Within RPBE//rev-vdW-DF2, CH2 adsorbed on a (0001) ruthenium surface already carrying 1.9 ethylcyclopentadienyl ligands per square nanometer (slab area 1.59 × 10⁻¹⁴ cm² per cell) (remark: the same calculation in rev-vdW-DF2 missed its lab check on clean surfaces) is found to have a formation energy ΔEf with respect to gaseous CH4 and H2 of 1.17 eV.
Within HSE06 (relaxed in HSE06), a single N-for-O substitution in an amorphous InGaZnO4 model obtained by cooling at 270 K ps⁻¹ (O position, pre-defect bond distances (Å): 1.83 (Ga), 2.02 (Zn), 2.14 (In), 2.21 (In), EC − EF = 0, ref. ½N2 and ½O2) (remark: a learned potential made the glass; not checked against measurements, and a related check on crystals missed; one site in one model) is found to have a formation energy in charge state +1 of 6.28 eV, a formation energy in charge state 0 of 5.05 eV and a formation energy in charge state -1 of 3.79 eV.
the O adatom on CO-precovered, Si-terminated CoSi2(111) (3.6 CO per nm²) (slab area 1.12 × 10⁻¹⁴ cm² per cell) was studied in rev-vdW-DF2 (remark: this method missed its lab check on clean surfaces), where its formation energy ΔEf with respect to gaseous H2O and H2 equals -0.13 eV and its change in adsorption energy relative to the clean surface (positive = weaker binding) equals 0.00 eV.
ring-C6 adsorbed on Mo(110) (ring-C6: a ring of bare carbon atoms) was studied in r2SCAN+rVV10//rev-vdW-DF2 (remark: the same calculation in rev-vdW-DF2 missed its lab check), where its formation energy ΔEf with respect to gaseous CH4 and H2 equals 8.56 eV.
Within RPBE//rev-vdW-DF2, SiH(CH3)2(ads) on Ir(111) (remark: the same calculation in rev-vdW-DF2 missed its lab check; some starts fell apart, so it may be short-lived) is found to have an E_form (ref. CH4(g), SiH4(g), H2(g)) of 0.16 eV.
Within DD-PBE0, a peroxide center from intrinsic hole trapping (q = +2) in amorphous indium-gallium-zinc oxide with a metal atom ratio of 3:1:1 (average for sites at the top of the valence band, Fermi energy at the bottom of the conduction band, relative to the film without the defect) (remark: a learned potential made the glass; not checked against measurements, and a related check on crystals missed) is found to have a formation energy in charge state +2 of 3.41 eV.
Within r2SCAN+rVV10//rev-vdW-DF2, Mo(CO) adsorbed on Si-terminated t-MoSi2(112) (remark: the same calculation in rev-vdW-DF2 missed its lab check) is found to have a formation energy taking Mo(s), CH4(g), H2O(g) and H2(g) as the reference states of 1.63 eV.
Within PBEsol on r2SCAN geometries, a vacancy of Ti in amorphous Ti42C17N41 (mean over sites) (remark: not checked against measurements; a learned potential made the glass; sites were chosen for an easy hop of the host's atom) is found to have a Ti vacancy formation energy, bulk titanium reference of 4.25 eV.
CH3C(CH2)(CH3)N/Mo3Si(110) (Si-terminated) was studied in r2SCAN+rVV10//rev-vdW-DF2 (remark: the same calculation in rev-vdW-DF2 missed its lab check), where its E_form (ref. CH4(g), NH3(g), H2(g)) equals 2.62 eV.
O2 as a molecular interstitial in an amorphous oxide with cation composition In:Zn = 1:3 (at a site beside a void where it rests at charge -1 as a superoxide ion, with O bonded to Zn at 2.15 Å, Zn at 2.31 Å, and O bonded to Zn at 2.06 Å, Zn at 2.21 Å, Fermi level at the conduction band minimum, against O2 gas) was studied in DFT (r2SCAN) (remark: a learned potential made the glass; not checked against measurements, and a related check on crystals missed; without dispersion; one site in one model), where its formation energy in charge state -1 equals 0.30 eV.
Mo/N-terminated β-Mo2N(001) with adsorbed MoO(HCl)(NH2)Cl was studied in rev-vdW-DF2 (remark: this method missed its lab check; some starts fell apart, so it may be short-lived), where its formation energy with Mo(s), HCl(g), NH3(g), H2O(g) and H2(g) as reference species equals -3.76 eV.
CH2CNHCH2(ads) on Rh(111) was studied in RPBE//rev-vdW-DF2 (remark: the same calculation in rev-vdW-DF2 missed its lab check), where its E_form (ref. CH4(g), NH3(g), H2(g)) equals 4.29 eV.
Within rev-vdW-DF2, the AlF2 adsorbate on the Al/Co-terminated CoAl(110) facet (remark: this method missed its lab check) is found to have a formation energy relative to Al(s), HF(g) and H2(g) of -4.18 eV.
self-trapped holes (a peroxide at charge +2) in amorphous In-Ga-Zn oxide (In:Ga:Zn = 5:1:6) (on atoms within a few Å of an O site at the top of the valence band, originally bonded to Zn at 1.99 Å, Zn at 2.01 Å, In at 2.10 Å, Zn at 2.17 Å, Fermi level at the conduction band minimum, against the perfect film) was studied in HISS (remark: a learned potential made the glass; not checked against measurements, and a related check on crystals missed; one site in one model), where its formation energy in charge state +2 equals 4.12 eV.
Within optB88-vdW//rev-vdW-DF2, SiHBr adsorbed on W(110) (remark: the same calculation in rev-vdW-DF2 missed its lab check) is found to have an E_form (ref. SiH4(g), HBr(g), H2(g)) of -2.74 eV.
Within optB88-vdW//rev-vdW-DF2, SiH3SiHSiH3 adsorbed on Si-terminated C54-TiSi2(111) precovered with 8.8 Si per nm² (1.36 nm² cell) (remark: the same calculation in rev-vdW-DF2 missed its lab check on clean surfaces) is found to have a formation energy ΔEf with respect to gaseous SiH4 and H2 of -0.85 eV and a change in adsorption energy relative to the clean surface (positive = weaker binding) of -0.16 eV.
Within r2SCAN+rVV10//rev-vdW-DF2, SiOH/Mo5Si3(110) (Si-terminated) (remark: the same calculation in rev-vdW-DF2 missed its lab check) is found to have an E_form (ref. H2O(g), SiH4(g), H2(g)) of -1.40 eV.
Within rev-vdW-DF2, CH3N(CH)CH3(ads) on Cu(111) (remark: this method missed its lab check) is found to have an E_form (ref. CH4(g), NH3(g), H2(g)) of 3.48 eV.